r2SCAN meta-GGA predicts that YLuSi2O7 (C2/m) has a hole mass (harmonic mean over directions) of 2.630 m_e and an energy relative to the C2 order of 0.223 meV/atom.